a CoHf$_{2}$Ni$_{3}$Si$_{4}$(010) slab (Cm, #8) (7.4 Å thick) was studied in DFT (PBEsol) (remark: doubtful: the cells may differ in a second way, such as a distortion that only some of them made, so their differences needn't come from the stated change), where its surface formation energy equals 2.5 J/m2.